Computed values

1. monoclinic Hf2ZrPd4As4 (Pm, no. 6): r²SCAN electrons per atom (filled shells, As 4s) 1.5, band centre from the Fermi level (filled shells, As 4s) -12.07 eV, electrons per atom (filled shells, As 4p) 3.7, band centre from the Fermi level (filled shells, As 4p) -4.16 eV
2. trigonal TlInGeCl6 (P312, no. 149): r2SCAN+rVV10 electrons per atom (filled shells, Ge 4s) 2.0, band centre from the valence band top (filled shells, Ge 4s) -5.56 eV, electrons per atom (filled shells, Ge 4p) 1.5, electrons per atom (filled shells, Cl 3p) 5.4, band centre from the valence band top (filled shells, Cl 3p) -2.54 eV
3. hexagonal Nb2Co3Ge (P63/mmc, no. 194): r²SCAN electrons per atom (filled shells, Ge 4p) 3.2, band centre from the Fermi level (filled shells, Ge 4p) -4.24 eV
4. monoclinic GeOSe (P21/c, no. 14): r2SCAN+rVV10 electrons per atom (filled shells, Ge 4s) 0.9, band centre from the valence band top (filled shells, Ge 4s) -8.59 eV, electrons per atom (filled shells, Ge 4p) 1.3, band centre from the valence band top (filled shells, Ge 4p) -4.15 eV, electrons per atom (filled shells, O 2p) 5.0, band centre from the valence band top (filled shells, O 2p) -3.66 eV
5. monoclinic V3MnFe (C2/m, no. 12): r²SCAN electrons per atom (filled shells, V 3d) 4.0, band centre from the Fermi level (filled shells, V 3d) -2.09 eV, electrons per atom (filled shells, Mn 3d) 5.9, band centre from the Fermi level (filled shells, Mn 3d) -2.23 eV, electrons per atom (filled shells, Fe 3d) 6.8, band centre from the Fermi level (filled shells, Fe 3d) -2.66 eV
6. orthorhombic La5Al2Sn2 (Cmce, no. 64): r²SCAN electrons per atom (filled shells, La 5d) 2.0, band centre from the Fermi level (filled shells, La 5d) -1.31 eV, electrons per atom (filled shells, La 4f) 0.1, band centre from the Fermi level (filled shells, La 4f) -0.77 eV, electrons per atom (filled shells, Al 3p) 2.3, band centre from the Fermi level (filled shells, Al 3p) -1.04 eV
7. orthorhombic CaEuRh2Sn4 (Amm2, no. 38): r²SCAN electrons per atom (filled shells, Sn 5s) 1.4, band centre from the Fermi level (filled shells, Sn 5s) -7.67 eV, electrons per atom (filled shells, Sn 5p) 2.7, band centre from the Fermi level (filled shells, Sn 5p) -3.01 eV
8. Lu2FeGa8 (P4/mmm): r²SCAN electrons per atom (filled shells, Ga 4s) 1.1, band centre from the Fermi level (filled shells, Ga 4s) -6.59 eV, electrons per atom (filled shells, Ga 4p) 2.0, band centre from the Fermi level (filled shells, Ga 4p) -3.78 eV
9. MgMn2WO6 (P21/c): r2SCAN+U electrons per atom (filled shells, Mn 3d) 5.2, band centre from the valence band top (filled shells, Mn 3d) -2.22 eV, electrons per atom (filled shells, W 5d) 3.0, band centre from the valence band top (filled shells, W 5d) -5.29 eV, electrons per atom (filled shells, O 2p) 5.1, band centre from the valence band top (filled shells, O 2p) -3.34 eV
10. monoclinic Sr2TaN3 (C2/c, no. 15): r²SCAN electrons per atom (filled shells, Ta 5d) 3.1, band centre from the valence band top (filled shells, Ta 5d) -2.71 eV, electrons per atom (filled shells, N 2p) 4.4, band centre from the valence band top (filled shells, N 2p) -1.67 eV
11. hexagonal Y2RuIn3 (P63/mmc, no. 194): r²SCAN electrons per atom (filled shells, Y 4d) 2.0, band centre from the Fermi level (filled shells, Y 4d) -1.86 eV, electrons per atom (filled shells, Ru 4d) 7.5, band centre from the Fermi level (filled shells, Ru 4d) -1.58 eV, electrons per atom (filled shells, In 5s) 1.0, band centre from the Fermi level (filled shells, In 5s) -6.15 eV
12. trigonal KAlMo2O8 (P-3m1, no. 164): r²SCAN electrons per atom (filled shells, K 3p) 6.0, band centre from the valence band top (filled shells, K 3p) -10.86 eV, electrons per atom (filled shells, Al 3p) 0.6, band centre from the valence band top (filled shells, Al 3p) -4.42 eV, electrons per atom (filled shells, Mo 4d) 3.4, band centre from the valence band top (filled shells, Mo 4d) -3.71 eV
13. Hf2Ni3P3 (Pnma): r²SCAN electrons per atom (filled shells, Hf 5d) 3.2, band centre from the Fermi level (filled shells, Hf 5d) -3.67 eV, electrons per atom (filled shells, Ni 3d) 8.8, band centre from the Fermi level (filled shells, Ni 3d) -2.66 eV, electrons per atom (filled shells, P 3p) 3.8, band centre from the Fermi level (filled shells, P 3p) -5.08 eV
14. AgAuGa2S4 (I-4): r²SCAN electrons per atom (filled shells, Ag 4d) 9.8, band centre from the valence band top (filled shells, Ag 4d) -3.20 eV, electrons per atom (filled shells, Au 5d) 9.7, band centre from the valence band top (filled shells, Au 5d) -2.88 eV, electrons per atom (filled shells, Ga 4s) 1.0, band centre from the valence band top (filled shells, Ga 4s) -8.37 eV
15. monoclinic Tl2PaU2Se6 (C2/m, no. 12): r2SCAN+rVV10 electrons per atom (filled shells, U 6d) 2.0, electrons per atom (filled shells, U 5f) 3.1, band centre from the valence band top (filled shells, U 5f) -0.47 eV, electrons per atom (filled shells, Se 4p) 4.4, band centre from the valence band top (filled shells, Se 4p) -3.25 eV
16. triclinic YNb2O5N (P1, no. 1): r²SCAN electrons per atom (filled shells, N 2p) 4.0, band centre from the valence band top (filled shells, N 2p) -1.79 eV